Computed values

rock-salt SrO (Fm-3m), +1.6% biaxial strain in the (001) plane | DD-r²SCANH | calculated smallest direct gap: 6.190 eV; vs lab value: unstrained SrO (NaCl type, Fm-3m): smallest direct gap = 5.79 eV (single crystal, 2 K, direct gap at X point)
CdSrBiAsO6 (R3, #146) | HISS+SOC | calculated smallest direct gap: 4.131 eV